compound; space group; system; method; remark; result
amorphous Al2O3 with 7.2 OH per nm²; -; 1-hexene adsorbed, 1.11 nm² cell; ωB97M-V//r²SCAN+rVV10; "not checked against measurements; one patch of a glass that a learned potential made; the slab has a lower form"; molecular E_ads, negative for exothermic adsorption -0.78 eV
surface reaction CH2C(CH)O_ads → CH2CO_ads + CH_ads over Ni(111); -; -; harmonic transition-state theory on optB88-vdW//rev-vdW-DF2; the same calculation in rev-vdW-DF2 missed its lab check on barriers; "decadic logarithm of the forward rate coefficient in s⁻¹ at 200 °C 7.9; decadic logarithm of the forward rate coefficient in s⁻¹ at 300 °C 8.9; decadic logarithm of the forward rate coefficient in s⁻¹ at 400 °C 9.6; log10 kb (s⁻¹ per site, unit coverages) at 300 °C 6.5"
product complex of the gas-phase reaction Si(CH3)3(OCH3) + Si(OH)(OSiH3)3 → Si(CH3)3(OSi(OSiH3)3) + CH3OH; -; "singlet; second reactant: a molecular model of a lone silanol; surface modeled: silica"; ωB97M-V//ωB97X-D3(BJ); not checked against measurements; enthalpy relative to the separated reactants at 298 K -58.3 kJ mol⁻¹
substitutional N at the O site in a-InGaZnO with In:Ga:Zn = 2:1:3; -; parent site O, CN = 3: Ga 1.89 Å, In 2.09 Å, In 2.19 Å, Fermi level: CBM, references: ½N2, ½O2; DD-PBE0; "a learned potential made the glass; not checked against measurements, and a related check on crystals missed; a single hole may be bound too weakly; one site in one model; may include the glass's own relaxation"; defect formation energy, q = 0 4.46 eV
the gas-phase ligand exchange Ir(CH2CHCH2)(CO)3 + AlH3 → IrH(CO)3 + AlH2(CH2CHCH2); -; -; CCSD(T)//ωB97X-D3(BJ); not checked against measurements; molar reaction enthalpy ΔrH at T = 298 K 6.0 kJ mol⁻¹
beta-silicon nitride; P63/m; carbon atom occupying a silicon lattice site adjacent to a carbon atom occupying a silicon lattice site, charge -4, C1 but nearly Cs symmetry, local vibrational mode: the 3rd highest of 5 found about its light atoms; r²SCAN; "the structure may be metastable in r2SCAN; further local modes may be missing; may lie within the host's longitudinal optical band"; "vibrational frequency in the harmonic approximation 1178 cm^-1; harmonic vibrational frequency with carbon-13 substituted for both of the defect's carbon-12 atoms 1153 cm^-1"
the gas-phase dissociative ionization e⁻ + Ti(NEtMe)2 → Ti(NEtMe)⁺ (rearranged) + NEtMe + 2 e⁻; -; -; r²SCAN-D4//ωB97X-D3(BJ); not checked against measurements; thermodynamic threshold (T = 0 K) 9.17 eV
monoclinic ZrO2, space group P21/c, doped with barium (3.12% of cation sites) and containing 1.56% compensating oxygen vacancies; -; epitaxially strained to the (111) plane of the polar phase at +1% biaxial strain, in its own lowest-energy orientation, single Zr31BaO63 SQS; HSE06 on r²SCAN+rVV10 geometries; not checked against measurements; theoretical Eg (counting any defect levels) 5.32 eV
electron-induced loss of a singly charged bromine cation from gas-phase InClBr2 leaving neutral InClBr and 2 free electrons; -; -; CCSD(T)//ωB97X-D3(BJ); not checked against measurements; thermodynamic threshold (T = 0 K) 14.84 eV
the aqueous conversion of [Fe(NH3)3(H2O)3]³⁺ (octahedral, sextet) to [Fe(NH3)3(H2O)4]³⁺ (capped octahedral, sextet); -; balanced by liquid water; PBE0-D3(BJ)/SMD//B3LYP-D4 with no outer waters; not checked against measurements; Gibbs energy change under standard-state conditions at 25 °C 47.1 kJ mol⁻¹
Si0.5Ge0.5(100)-(2×1) slab with every dimer atom bonded to a single F; -; etch step (*Ge)2(*SiF)GeF + H(g) → (*Ge)(*SiF)GeHF + *Ge• (H• breaking the Ge-Ge back bond), A = 1.22 nm² per surface cell; rev-vdW-DF2//r²SCAN+rVV10; "not checked against measurements; its electronic state is in doubt; one random arrangement of the alloy"; "reaction energy with the separated reactants as the zero of energy -1.30 eV; ΔE_rxn (separated reactants → product, most favourable site found) -1.50 eV"
P substituting for Al at the coincidence interface of Al3Sc(111) with Ti(0001); -; one solute atom per 0.87 nm², matched at 1:4 surface cells, rotated by 0°, Ti strained by -1.6% and -1.6%; r²SCAN; "not checked against measurements; an idealized interface, with no sites tried inside the Ti; a lower structure may exist; a lower, rearranged form isn't counted; the conductor would break within itself first"; free-surface segregation energy (substitutional, bulk Al3Sc reference, solute on the Al3Sc fracture face, negative = binding) -1.24 eV